DFT results

| Crystal | Symmetry | System | Theory | Remark | Result |
|---|---|---|---|---|---|
| zinc-blende Si₀.₅Ge₀.₅ | - | yttrium substituting for silicon, an ordered alloy, charge +1 | DFT (r2SCAN) | such values missed their lab check; one k-point can split like atoms by about 0.3 eV | initial-state ΔBE(Ge 2p) vs. defect-free crystal (single atom at r = 4.4 Å from defect center) 0.25 eV |
| diamond-cubic Ge | Fd-3m | P on Ge's site next to P on Ge's site, at the measured lattice, charge 0 | DFT (r2SCAN) | such values missed their lab check; one k-point can split like atoms by about 0.3 eV | Ge 2p binding-energy shift from the defect-free crystal in the initial-state approximation (average of 6 atoms 3.1 Å from the defect center) 0.17 eV; Ge 2p binding-energy shift from the defect-free crystal in the initial-state approximation (average of 4 atoms 4.1 Å from the defect center) 0.09 eV; Ge 2p binding-energy shift from the defect-free crystal in the initial-state approximation (average of 6 atoms 5.1 Å from the defect center) -0.07 eV |
| alpha-quartz germanium(IV) oxide | P3₁21 | nitrogen substituting for oxygen, charge -1 | DFT (r2SCAN) | such values missed their lab check | initial-state ΔBE(Ge 2p) vs. defect-free crystal (single atom at r = 3.1 Å from defect center) -0.56 eV; initial-state ΔBE(O 1s) vs. defect-free crystal (single atom at r = 3.1 Å from defect center) -0.96 eV; initial-state ΔBE(Ge 2p) vs. defect-free crystal (single atom at r = 3.2 Å from defect center) -0.69 eV; initial-state ΔBE(O 1s) vs. defect-free crystal (single atom at r = 3.3 Å from defect center) -0.64 eV; initial-state ΔBE(O 1s) vs. defect-free crystal (single atom at r = 3.4 Å from defect center) -0.53 eV; initial-state ΔBE(O 1s) vs. defect-free crystal (single atom at r = 3.5 Å from defect center) -0.52 eV |